* monoclinic ZrO$_{2}$($\bar{1}$11) with a bridging hydroxyl coverage of 4.5 OH/nm², reaction O-Zr(C5H5)(NMe2)2* + OH → O-Zr(C5H5)(NMe2)(OH)* + NMe2 (ligand's substitution by a radical; following O-H* + ZrCp(NMe2)3 → O-Zr(C5H5)(NMe2)2* + HNMe2; the grafted Zr is bonded to two O of the surface), 1.33 nm² surface cell: RPBE//r2SCAN+rVV10 (remark: not checked against measurements) reaction energy (from the separated reactants to the separated products) -2.82 eV